Calculated properties

Crystal & Space group & System & Theory & Remark & Result \\
\hline
a shorted capacitor of polar (Pca21) Hf0.5Zr0.5O2 (001) between Ta-ended TaN(111) electrodes & - & 8 cation planes thick, ordered alloy, rock-salt TaN strained to fit the film, abrupt single-domain model, polarization counted from cubic fluorite, with 1 O added for each outermost cation at its top interface, polarized away from the top interface & spin-polarized r2SCAN+rVV10 on geometries relaxed without spin & not checked against measurements; an electrode reconstructed in the reference capacitor; includes any change in the interface's reconstruction & energy relative to the stoichiometric interface (O$_{2}$ reference at 0 K, uncorrected) -5.11 eV per O added \\
α-Al2O3 & R-3c & Sc on Al's site, net spin 0 μB at charge 0 and 1 μB at charge -1 & DD-r2SCAN & - & mass-weighted displacement ΔQ between charge states 0 and -1 1.11 amu^½ Å; largest atomic displacement between the 0 and -1 charge states 0.12 Å \\
amorphous 2:1:2 indium-gallium-zinc oxide & - & O atom (bonded to 1 Ga and 3 Zn; 3.24 Å from the defect) at an O vacancy holding one H (charge -1; as H on metal; the missing O was bonded to 1 In, 1 Ga and 1 Zn; nearest metals Ga at 1.5 Å, Zn at 1.9 Å, In at 2.0 Å, Zn at 3.4 Å and Zn at 3.7 Å) & r2SCAN meta-GGA & not checked against measurements; a learned potential made the glass; it may ionize in a larger cell; metals trap two of the electrons, and in HSE06 such forms are almost never as stable as charge +1; without the cell's charged background, about 0.2 eV higher per unit of positive charge; with the core hole its sign may differ & initial-state O 1s binding energy relative to the average for oxygen in the defect-free film 0.45 eV; ΔE$_{B}$(O 1s, initial state) with respect to the same site in the defect-free cell 0.10 eV \\
MgO & Fm-3m & Tc on Mg's site, charge +3, spin 1, about D4h symmetry, nucleus: Mg with 6 O at 2.03 to 2.18 Å, 3.06 Å from the atom with the most spin, mean of 8 alike & r2SCAN on HSE06 geometries & - & ²⁵Mg quadrupolar coupling constant C$_{Q}$ -2.85 MHz; Voronoi spin population of the atom 0.004 electrons \\
Si (silicon) & - & Au$_\text{Si}$–Si$_\text{i}$ center, total magnetization (μB): 1 for q = 0, 0 for q = -1, metastable minimum for q = 0 & DD-r2SCAN & it has rearranged away from the named sites; one charge is never the lowest (negative U) & mass-weighted displacement ΔQ between charge states 0 and -1 16.44 amu^½ Å; largest atomic displacement between the 0 and -1 charge states 1.11 Å \\
cleavage of the Si–Br bond in the Si(SiH$_{3}$)$_{3}$–Br cluster model of halogen-etched silicon by HF$_{2}$⁻ in aqueous solution & - & extra explicit waters: 4, etchant: 1 M, mechanism: associative & PBE0-D3(BJ)/SMD//B3LYP-D4 & this method missed its lab check & reactant-complex free energy at 25 °C, referenced to the free reactants 25.9 kJ mol⁻¹; free energy of the adduct intermediate relative to the isolated reactants at 25 °C -6.2 kJ mol⁻¹; free energy of the product complex with respect to the isolated reactants at 25 °C -28.4 kJ mol⁻¹ \\
gas-phase abstraction Si(CH3)3(N(CH3)2) + CF3 → Si(CH3)3(N(CH2)(CH3)) + CHF3 & - & - & transition-state theory with Eckart tunneling on PBE0-D3(BJ)//ωB97X-D3(BJ) & - & base-10 logarithm of the limiting high-pressure rate constant k$_{∞}$ in cm³ molecule⁻¹ s⁻¹ at 100 °C -14.4; base-10 logarithm of the limiting high-pressure rate constant k$_{∞}$ in cm³ molecule⁻¹ s⁻¹ at 200 °C -14.5; base-10 logarithm of the limiting high-pressure rate constant k$_{∞}$ in cm³ molecule⁻¹ s⁻¹ at 300 °C -14.5; base-10 logarithm of the limiting high-pressure rate constant k$_{∞}$ in cm³ molecule⁻¹ s⁻¹ at 400 °C -14.5 \\
amorphous 1:3:2 indium-gallium-zinc oxide & - & Ga atom (bonded to 5 O at 1.86 to 2.02 Å), pristine structure from quench run 6 & r2SCAN meta-GGA & such values missed their lab check; a learned potential made the glass & ⁷¹Ga quadrupole coupling constant (C_Q) -7.9 MHz; EFG asymmetry parameter η 0.23 \\